Simulation summary

formula  symmetry  theory  result
Ca2Pt6AlB  R-3m, No. 166  r2SCAN meta-GGA  average Bader volume of Ca 13.0 Å3; average Bader volume of Pt 23.2 Å3; average Bader volume of Al 5.9 Å3; average Bader volume of B 5.3 Å3
K2CdPuS4  P2/m, No. 10  r2SCAN+rVV10  average Bader volume of K 20.6 Å3; average Bader volume of Cd 17.4 Å3; average Bader volume of Pu 18.9 Å3; average Bader volume of S 30.7 Å3
C20H20CuN10O8  P-1, No. 2  r2SCAN+rVV10  average Bader volume of Cu 9.9 Å3; average Bader volume of C 10.0 Å3; average Bader volume of O 15.2 Å3; average Bader volume of N 13.1 Å3; average Bader volume of H 4.7 Å3
Hf3NbSe8  R-3m, No. 166  r2SCAN+rVV10  average Bader volume of Hf 13.0 Å3; average Bader volume of Nb 13.7 Å3; average Bader volume of Se 31.0 Å3
Pr5Ru3Al2  I213, No. 199  r2SCAN meta-GGA  average Bader volume of Pr 23.3 Å3; average Bader volume of Ru 32.1 Å3; average Bader volume of Al 15.7 Å3
Hf4GaBi  I422  r2SCAN meta-GGA  average Bader volume of Hf 19.7 Å3; average Bader volume of Ga 21.8 Å3; average Bader volume of Bi 27.3 Å3
bcc La  -  r2SCAN meta-GGA  average Bader volume of La 38.3 Å3
CoAuF5  C2/c  r2SCAN+U  average Bader volume of Co 9.0 Å3; average Bader volume of Au 18.1 Å3; average Bader volume of F 14.2 Å3
Y2ScMgO  P4/mmm  r2SCAN meta-GGA  average Bader volume of Y 21.8 Å3; average Bader volume of Sc 26.6 Å3; average Bader volume of Mg 21.9 Å3; average Bader volume of O 13.4 Å3
Sc3SeBr7  P3m1, No. 156  r2SCAN+rVV10  average Bader volume of Sc 10.4 Å3; average Bader volume of Se 34.8 Å3; average Bader volume of Br 35.6 Å3
BaNi2SbAs  I4mm, No. 107  r2SCAN meta-GGA  average Bader volume of Ba 26.9 Å3; average Bader volume of Ni 14.6 Å3; average Bader volume of Sb 29.4 Å3; average Bader volume of As 24.1 Å3
Y2Pd2Cu15  R-3m, No. 166  r2SCAN meta-GGA  average Bader volume of Y 14.9 Å3; average Bader volume of Pd 16.6 Å3; average Bader volume of Cu 13.2 Å3
Sr3In3Al2  Cmcm, No. 63  r2SCAN meta-GGA  average Bader volume of Sr 22.0 Å3; average Bader volume of In 39.2 Å3; average Bader volume of Al 26.2 Å3
t-AlF3  -  r2SCAN meta-GGA  average Bader volume of Al 3.0 Å3; average Bader volume of F 14.0 Å3
CaSc3Pd4  R-3m  r2SCAN meta-GGA  average Bader volume of Ca 12.8 Å3; average Bader volume of Sc 11.2 Å3; average Bader volume of Pd 26.0 Å3
YbBiO4  P2/c, No. 13  r2SCAN meta-GGA  average Bader volume of Yb 11.8 Å3; average Bader volume of Bi 13.1 Å3; average Bader volume of O 12.8 Å3
CrRh3Ir6  P21/m  r2SCAN meta-GGA  average Bader volume of Cr 8.9 Å3; average Bader volume of Rh 13.1 Å3; average Bader volume of Ir 15.1 Å3
Ca2Rh2Ga3  C2/m, No. 12  r2SCAN meta-GGA  average Bader volume of Ca 14.2 Å3; average Bader volume of Rh 24.3 Å3; average Bader volume of Ga 19.6 Å3
Ra2NpS4  Pbam, No. 55  r2SCAN+rVV10  average Bader volume of Ra 31.3 Å3; average Bader volume of Np 20.0 Å3; average Bader volume of S 33.0 Å3
AgW6Te6  C2/m, No. 12  r2SCAN+rVV10  average Bader volume of Ag 20.1 Å3; average Bader volume of W 15.8 Å3; average Bader volume of Te 35.9 Å3
SrSiN2  I-42d, No. 122  r2SCAN meta-GGA  average Bader volume of Sr 16.3 Å3; average Bader volume of Si 3.4 Å3; average Bader volume of N 16.4 Å3
Sc2MnSi3  P63/mmc, No. 194  r2SCAN meta-GGA  average Bader volume of Sc 11.2 Å3; average Bader volume of Mn 13.7 Å3; average Bader volume of Si 18.2 Å3
CaY2Ni4Al2  C2/m, No. 12  r2SCAN meta-GGA  average Bader volume of Ca 14.2 Å3; average Bader volume of Y 16.8 Å3; average Bader volume of Ni 22.6 Å3; average Bader volume of Al 13.1 Å3
HfRu3Al2  P4/mmm, No. 123  r2SCAN meta-GGA  average Bader volume of Hf 12.0 Å3; average Bader volume of Ru 21.2 Å3; average Bader volume of Al 5.8 Å3